First-principles data

Formula; System; Method; Remark; Result
bare NiAl(110); "surface Ni atom (bonded to 6 Al and 3 Ni, and to O of the adsorbate; 0.2 Å below the adsorbate-free surface's top heavy atom; one of 2 alike) beside intact adsorbed O3, coverage 1.08 per nm²"; RPBE ΔSCF on r²SCAN+rVV10 geometries; "its lab check passed, but had no case like this; at best metastable, as a reacted form is lower"; "core-level Ni 2p3/2 binding energy (from the Fermi level, calibrated to one measured line) 852.49 eV; core-level Ni 2p3/2 binding-energy shift (relative to the substrate's own line) -0.38 eV"
bare NiSi(010), in the setting Pnma, whose b is the shortest axis; "surface Ni atom (bonded to 4 Si, and to Cl of the adsorbate; 0.2 Å above the adsorbate-free surface's top heavy atom; one of 2 alike) beside intact adsorbed SiH2Cl2, coverage 0.89 per nm²"; PBEsol ΔSCF on r²SCAN+rVV10 geometries; "its lab check passed, but had no case like this; the thin slab distorts; the surface is metastable, as it has a lower form; its calibration, in a metal, may not carry over; at best metastable, as a reacted form is lower"; core-level Ni 2p3/2 binding energy (from the Fermi level, calibrated to one measured line) 852.83 eV